{"compound": "Si₃₀B₈O₇₂ glass (a borosilicate with cation ratio B:Si = 4:15)", "system": "reaction B-O + H2 → B-H + H-O of one molecule with one B-O bond, at one 1.37 Å bond picked as typical, with the attacked B bonded to 3 O, and the leaving O to 1 B and 1 Si at an angle of 118° to the bond, before the molecule comes", "method": "r²SCAN+rVV10", "remark": "the glass is a bond-switching model", "q_Bader(attacked B) [e]": 2.43, "leaving O Bader charge [e]": -1.62}